First-principles data

[harmonic transition-state theory on rev-vdW-DF2] elementary step HF* → F* + H* on C/Mo(110) (C precoverage 11.6 nm⁻²), 1.12 nm² cell (remark: this method missed its lab check on clean surfaces' barriers; the surface itself rearranges; the layer rearranges into a lower form than its reference; an adsorbed state may be short-lived; the layer has a lower arrangement that the search missed; counts from the reactant's rearranged layer; the search may have missed a lower arrangement of the layer; may include a further rebuilding of the surface): decadic logarithm of the forward rate coefficient in s⁻¹ at 200 °C = 9.2, decadic logarithm of the forward rate coefficient in s⁻¹ at 300 °C = 9.8, decadic logarithm of the forward rate coefficient in s⁻¹ at 400 °C = 10.3
[rev-vdW-DF2] CCHCH2CCCHCHC* dissociation into CCH2CHC* and CCHCHC* on Ir(111) (remark: this method missed its lab check): activation energy from the adsorbed reactant = 1.53 eV
[LDA] Ruddlesden-Popper phase Sr3Ti2O7 with 2 Ba substituted for Sr in a cell of 2 formula units, lowest arrangement found, stress-free, space group I4/mmm, the ideal Ruddlesden-Popper cell's axes a ≤ b (remark: the same calculation in r2SCAN+rVV10 missed its lab check): soft-mode frequency (E ∥ a) = 104 1/cm, soft TO mode frequency for E ∥ b = 104 1/cm, frequency of the soft mode polarized along c = 211 1/cm, fractional soft-mode contribution to ε_ion along a = 0.13, soft-mode fraction of the ionic dielectric constant along b = 0.13, soft-mode fraction of the ionic dielectric constant along c = 0.28
[rev-vdW-DF2] reaction acac* → CH3C(O)CC(CH3)O* + H* on Al-terminated RuAl(100), acac: acetylacetonate (remark: not checked against measurements): Δ_rE for separately adsorbed species = -0.01 eV
[transition-state theory on optB88-vdW//r²SCAN+rVV10] OH-terminated amorphous TiO2 (4.1 OH nm⁻²), reaction C4H9S* + H2 → BuSH + H* at a full inhibitor layer of butanethiol (bound by BuSH + OH* → C4H9S* + H2O; 2.7 per nm²), 1.46 nm² cell, gas at 10 Pa (remark: r2SCAN+rVV10 missed its lab check on layers' densities and losses; one patch of a glass that a learned potential made): activation energy of the reaction from the adsorbed state, from the local Arrhenius slope at 250 °C = 1.01 eV, lg(k/s⁻¹) for the reaction starting from the adsorbed state, 250 °C = 0.3, decadic logarithm of the reverse reaction rate constant, k in s⁻¹, at 250 °C = 11.3, Arrhenius activation energy of the gaseous product's desorption step, 250 °C = 1.12 eV, lg(k_des/s⁻¹) for gaseous product desorption, T = 250 °C = 7.0, log10 of the reactive uptake coefficient at 250 °C = -16.3
[optB88-vdW//rev-vdW-DF2] bimolecular surface reaction of Zn(C2H5) and RuF5 adsorbates to Zn(C2H5)F and RuF4 adsorbates on the (0001) face of ruthenium (remark: the same calculation in rev-vdW-DF2 missed its lab check; further bonds break past the saddle): activation energy relative to the separately adsorbed reactants = 0.04 eV
[rev-vdW-DF2 on r²SCAN+rVV10 geometries] amorphous SiOₓ with x = 1.75 (modelled as Si40O70), one H2O molecule, at one cell's bottleneck, in a ring of 8 Si and 7 O atoms, centred 2.43 Å from the nearest atom of the undisturbed glass, closest contact H to O 1.85 Å (remark: not checked against measurements; the glass is a bond-switching model): energy barrier for permeation from the gas phase to the highest saddle point on the most favourable path through the glass = 0.09 eV, activation energy for diffusion, from the most stable site to the top of the easiest path through the glass = 0.62 eV
[r²SCAN+rVV10 with PBEsol's Born charges and ε∞] Be-doped anatase TiO2 (1 Be substituting for Ti and 1 interstitial Be per 16 formula units), lowest arrangement found, stress-free, space group P1, the ideal anatase cell's axes a ≤ b, single domain at 0 K and fixed strain (remark: this method missed its lab check; the cell is polar, so this may be a frozen ferroelectric's response): large-signal permittivity along b over ±1 MV/cm = 53.5, induced polarisation along the b axis at 1 MV/cm, in the stiffer sense = 4.57 μC cm⁻², energy storage density at 1 MV/cm along b, in the stiffer direction = 2.27 J/cm³, induced polarization along b at 1 MV/cm for the field polarity with the larger response = 4.73 μC cm⁻², stored energy density U under an electric field of 1 MV/cm in the more polarizable sense along b = 2.37 J/cm³
[transition-state theory on r²SCAN+rVV10] Co (0001), bare, ethanol adsorbed, 0.84 nm² cell: k_B T² d ln k_des/dT for molecular desorption at 250 °C = 0.68 eV, log10(ν_des / s⁻¹) for desorption of the intact molecule at 250 °C = 16.1, log10 of the rate coefficient for molecular desorption in s⁻¹ at 150 °C = 8.0, log10 of the rate coefficient for molecular desorption in s⁻¹ at 250 °C = 9.5, log10 of the rate coefficient for molecular desorption in s⁻¹ at 350 °C = 10.6, log10 of the rate coefficient for molecular desorption in s⁻¹ at 450 °C = 11.3
[ωB97X-D3(BJ)] gaseous As(iPr)Cl2⁺, doublet, cation of: dichloro(isopropyl)arsine: r(As-C) (center to ligand) = 2.007 Å, r(As-Cl) (center to ligand) = 2.086 Å, smallest C–As–Cl bond angle = 108 °, largest ∠C–As–Cl = 110 °, Cl-As-Cl bond angle = 106 °
[a collision-limit estimate on ωB97M(2)//PBE0-D3(BJ)] gas-phase reaction Ti(CH2SiMe3)(NMe2)3 → Ti(NMe2)3 + CH2SiMe3 (remark: not checked against measurements): maximum possible log10 k∞ at 200 °C, k∞ in s⁻¹ = -11.6, maximum possible log10 k∞ at 300 °C, k∞ in s⁻¹ = -5.9, maximum possible log10 k∞ at 400 °C, k∞ in s⁻¹ = -2.0
[LAK + Landauer transport] the Σ9 (110) twist grain boundary in bcc W (remark: the same calculation in r2SCAN missed its lab check): resistance–area product (RA) = 2.30 fΩ m², mean electron reflection probability = 61.7 %, specific Landauer conductance (per unit area) = 0.2678 ×10¹⁵ S/m²